Calculations on the second intermediate in the aqueous cleavage of the Si-Si bond of SiH(SiH3)F-SiH3 (a cluster model of silicon) by OH⁻ (3 further explicit waters, etchant at 1 mol/L, associative path; at this point: with the bond broken and a new group on the center) with B3LYP-D4/C-PCM yield a Si-Si bond distance (bond to the leaving group) of 4.099 Å, a Si–O distance to the incoming group of 1.633 Å and a bond angle between the newly attached and departing groups of 46 degrees.

With B3LYP-D4/C-PCM, we obtain for the second transition state in the aqueous oxidation of the Si-Si bond of SiF2-Si on an edge of a ten-atom cage cut from silicon and capped with H, as on a (100) face (a cluster model of silicon) by peracetic acid (3 further explicit waters, etchant at 1 mol/L, multistep oxidation; at this point: Si-O forms, Si-Si breaks, O-O breaks and H transfer) a Si-Si bond distance (bond to the leaving group) of 2.444 Å and a modulus of the imaginary frequency ωi of 435 cm⁻¹.

With B3LYP-D4/C-PCM, we obtain for the intermediate in the aqueous cleavage of the Si-Si bond of SiH(OH)-Si on an edge of a ten-atom cage cut from silicon and capped with H, as on a (100) face (a cluster model of silicon) by water (3 further explicit waters, in pure water, direct path with no adduct; at this point: with the bond broken and a new group on the center) a Si-Si bond distance (bond to the leaving group) of 4.159 Å.

With B3LYP-D4/C-PCM, we obtain for the intermediate in the aqueous oxidation of the Si-Si bond of Si(SiH3)2F-SiH3 (a cluster model of silicon) by H2O2 (3 further explicit waters, etchant at 1 mol/L, multistep oxidation; at this point: adduct) a Si-Si bond distance (bond to the leaving group) of 2.360 Å, a Si–O distance to the incoming group of 1.939 Å and a bond angle between the newly attached and departing groups of 86 degrees.

With B3LYP-D4/C-PCM, we obtain for the first transition state in the aqueous oxidation of the Si-Si bond of Si(OSiH3)2(SiH3)-SiH3 (a cluster model of silicon under its native oxide) by H2O2 (3 further explicit waters, etchant at 1 mol/L, multistep oxidation; at this point: Si-O forms and H transfer) a Si-Si bond distance (bond to the leaving group) of 2.355 Å, a modulus of the imaginary frequency ωi of 376 cm⁻¹, a Si-O distance (forming bond) of 1.999 Å and an angle between the forming bond and the leaving-group bond of 86 degrees.

Calculations on the third transition state in the aqueous cleavage of the Si-Si bond of SiH2-SiH2 in the ring SiH2(SiH2)5 (a cluster model of amorphous silicon) by water (3 further explicit waters, in pure water, associative path; at this point: 2 H transfers) with B3LYP-D4/C-PCM yield a Si-Si bond distance (bond to the leaving group) of 3.960 Å and a modulus of the imaginary frequency ωi of 952 cm⁻¹.

With B3LYP-D4/C-PCM, we obtain for the second transition state in the aqueous oxidation of the Si-Si bond of SiH2(OH)-SiH2SiH3 (a cluster model of silicon) by peracetic acid (3 further explicit waters, etchant at 1 mol/L, multistep oxidation; at this point: Si-O forms, Si-Si breaks and O-O breaks) a Si-Si bond distance (bond to the leaving group) of 2.430 Å and a modulus of the imaginary frequency ωi of 413 cm⁻¹.

With B3LYP-D4/C-PCM, we obtain for the intermediate in the aqueous cleavage of the Si-Si bond of Si(SiH3)(OH)2-SiH3 (a cluster model of silicon) by two HF (3 further explicit waters, etchant at 1 mol/L, its parts already together, associative path; at this point: adduct) a Si-Si bond distance (bond to the leaving group) of 2.356 Å, a Si–F distance to the incoming group of 1.809 Å and a bond angle between the newly attached and departing groups of 86 degrees.

Calculations on the first transition state in the aqueous cleavage of the Si-Si bond of SiH(SiH3)2-SiH3 (a cluster model of silicon) by HF2⁻ (3 further explicit waters, etchant at 1 mol/L, associative path; at this point: Si-F forms and 2 H transfers) with B3LYP-D4/C-PCM yield a Si-Si bond distance (bond to the leaving group) of 2.433 Å, a modulus of the imaginary frequency ωi of 134 cm⁻¹, a Si-F distance (forming bond) of 2.090 Å and an angle between the forming bond and the leaving-group bond of 175 degrees.

With ωB97X-D3(BJ), we obtain for the gas-phase oxidative addition CoCp(CO) + Si2H6 → Co(SiH3)2Cp(CO) a r(Si···Si) in the product, broken bond of 2.89 Å, a Mayer bond order of the broken Si–Si bond in the product of 0.14, a Co-Si distance (shorter new bond in the product) of 2.23 Å, a Co-Si Mayer bond order (shorter new bond in the product) of 0.75, a Co-Si distance (longer new bond in the product) of 2.24 Å and a Co-Si Mayer bond order (longer new bond in the product) of 0.76.

Calculations on the first transition state in the aqueous cleavage of the Si-Si bond of Si(OSiH3)2(SiH3)-SiH3 (a cluster model of silicon under its native oxide) by OH⁻ (3 further explicit waters, etchant at 1 mol/L, associative path; at this point: Si-O forms and H transfer) with B3LYP-D4/C-PCM yield a Si-Si bond distance (bond to the leaving group) of 2.344 Å, a modulus of the imaginary frequency ωi of 717 cm⁻¹, a Si-O distance (forming bond) of 2.741 Å and an angle between the forming bond and the leaving-group bond of 73 degrees.

Calculations on the second transition state in the aqueous cleavage of the Si-Si bond of SiH2(OH)-Si(SiH3)2GeH3 (a cluster model of SiGe) by HF2⁻ (3 further explicit waters, etchant at 1 mol/L, associative path; at this point: Si-F forms, Si-O breaks and H transfer) with B3LYP-D4/C-PCM yield a Si-Si bond distance (bond to the leaving group) of 2.350 Å, a modulus of the imaginary frequency ωi of 63 cm⁻¹, a Si-F distance (forming bond) of 3.492 Å and an angle between the forming bond and the leaving-group bond of 82 degrees.